Simulation summary

With HSE06, we obtain for the (100) face of CoBa2B2O6 in C2/m (t_film = 4.2 Å) (remark: not the ground state) a surface energy γ of 0.66 J m-2.
Calculations on the (100) face of CoZr2Sc in Pnma (t_film = 9.2 Å) with r2SCAN yield a surface energy γ of 1.84 J m-2.
Calculations on the (001) surface of NbAu4 in I4/mmm (10.2 Å film) with HSE06 (remark: doubtful: it includes the strain energy of another functional's geometry) yield a surface energy γ of 0.82 J m-2.
Calculations on the (010) face of SnAg2Ba2 in C2/c (t_film = 6.3 Å) with PET-MAD-S 1.6 (machine-learned potential) yield a surface energy γ of 0.64 J m-2.
Calculations on the (101) surface of V2Pt in I4/mmm (12.9 Å film) with AM05 (remark: doubtful: it includes the strain energy of another functional's geometry) yield a surface energy γ of 2.89 J m-2.
Calculations on the (110) face of Rh2NbCa in P4/mmm (t_film = 6.7 Å) with r2SCAN+D3(BJ) yield a surface energy γ of 1.73 J m-2.
Calculations on the (10-11) face of fcc gold (t_film = 12.1 Å) with LDA (remark: doubtful: it includes the strain energy of another functional's geometry) yield a surface energy γ of 1.18 J m-2. As measured, Au (fcc, Fm-3m) has a mean surface energy of 1.4 J/m² (solid surface tension).
With HISS, we obtain for the (110) face of SnAg4 in I4/m (t_film = 13.8 Å) (remark: doubtful: it includes the strain energy of another functional's geometry) a surface energy γ of 0.89 J m-2.
Calculations on the (110) surface of MgW4Ir5 in P4/mmm (3.9 Å film) with r2SCAN yield a surface energy γ of 3.15 J m-2.
With HSE06, we obtain for the (100) surface of Pt2GeSn in Pmmn (6.0 Å film) (remark: doubtful: it includes the strain energy of another functional's geometry) a surface energy γ of 1.10 J m-2.
With r2SCAN, we obtain for the (10-10) face of Al3CuY3Si2 in P-62m (t_film = 17.8 Å) a surface energy γ of 1.24 J m-2.
With MS1, we obtain for the (11-20) face of TiZr2HfN4 in P3m1 (t_film = 6.2 Å) (remark: doubtful: it includes the strain energy of another functional's geometry) a surface energy γ of 2.37 J m-2.
Calculations on the (101) face of Nb2ZrN in P4/nmm (t_film = 9.4 Å) with HSE06 (remark: doubtful: it includes the strain energy of another functional's geometry) yield a surface energy γ of 2.51 J m-2.
Calculations on the (100) face of AcHO2 in P21 (t_film = 8.5 Å) with optB86b-vdW (remark: doubtful: it includes the strain energy of another functional's geometry) yield a surface energy γ of 0.67 J m-2.
With PBEsol, we obtain for the (010) surface of Mg2GeO4 in Pbam (18.0 Å film) a surface energy γ of 1.35 J m-2.
With HSE12s, we obtain for the (100) face of HCdOF in Pmn21 (t_film = 12.1 Å) (remark: doubtful: it includes the strain energy of another functional's geometry) a surface energy γ of 0.66 J m-2.
Calculations on the (10-10) face of CrLiRb2Br6 in P-3m1 (t_film = 6.3 Å) with r2SCAN+rVV10 yield a surface energy γ of 0.19 J m-2.
Calculations on the (11-20) face of barium hexafluorotitanate in R-3m (t_film = 3.7 Å) with PBEsol yield a surface energy γ of 0.24 J m-2.
With PET-OMat-S (machine-learned potential), we obtain for the (010) face of AgTeSe4 in P2/c (t_film = 7.9 Å) a surface energy γ of 0.41 J m-2.
With rev-vdW-DF2, we obtain for the (010) face of Y6BSe3S2 in C2/m (t_film = 5.9 Å) (remark: doubtful: it includes the strain energy of another functional's geometry) a surface energy γ of 1.14 J m-2.
With HSE06, we obtain for the (001) face of ZnCaO2 in Pnma (t_film = 16.0 Å) a surface energy γ of 1.15 J m-2.
Calculations on the (001) face of Cu2Sr3Ge3 in Cmcm (t_film = 7.9 Å) with r2SCAN+rVV10 (remark: doubtful: it includes the strain energy of another functional's geometry) yield a surface energy γ of 1.13 J m-2.
Calculations on the (001) face of Co3Ru2 in Immm (t_film = 12.6 Å) with PBEsol+SOC (remark: doubtful: it includes the strain energy of another functional's geometry) yield a surface energy γ of 3.39 J m-2.
Calculations on the (0001) face of In2Au2Ni3 in R-3m (t_film = 13.3 Å) with r2SCAN+rVV10 yield a surface energy γ of 1.49 J m-2.